Task: estimate the r2SCAN result for SrMnBiH(102) surface [P4/nmm, #129].
Answer: surface energy σ 0.50 J m⁻²

Task: estimate the r²SCAN+rVV10 result for Ba3La2Te10(112) surface [I4/mmm, #139].
Answer: surface energy σ 0.49 J m⁻²

Q: What does r2SCAN give for Bi2TiO5(110) surface [Cmc2_1, #36]?
A: The surface energy σ is 0.77 J m⁻².

Task: estimate the r²SCAN+rVV10 result for FeSeS(011) surface [Pmn2_1, #31] (spin-unpolarized) (remark: may be polar).
Answer: surface energy σ 1.52 J m⁻²

Task: estimate the r2SCAN result for Be2GeO4(010) surface [Pnma, #62].
Answer: surface energy σ 1.00 J m⁻²

Q: What does r²SCAN+rVV10 give for the (10-11) surface of Pb3Rh2Se3 [R-3]?
A: The surface energy σ is 0.81 J m⁻².

Q: What does r2SCAN give for Ruddlesden–Popper Ba3Zr2O7(001) surface?
A: The surface energy σ is 0.59 J m⁻².

Q: What does r2SCAN give for Hf3As4(211) surface [I-43d, #220]?
A: The surface energy σ is 0.89 J m⁻².

Task: estimate the r2SCAN result for the (111) surface of kyawthuite (BiSbO4) [C2/c].
Answer: surface energy σ 0.93 J m⁻²

Task: estimate the r2SCAN result for GaSn9(001) surface [I-4, #82].
Answer: surface energy σ 0.70 J m⁻²

Q: What does PBEsol give for the (01-12) surface of Sc3ZrH4S2 [P3m1]?
A: The surface energy σ is 0.91 J m⁻².

Q: What does r2SCAN give for LiAu7(110) surface [Fm-3m, #225]?
A: The surface energy σ is 0.99 J m⁻².